{"compound": "TlCdFBr2", "space_group": "P21/m", "system": "-0.5% biaxial strain in the (001) plane", "method": "r²SCAN+rVV10", "volume [Å³/atom]": 27}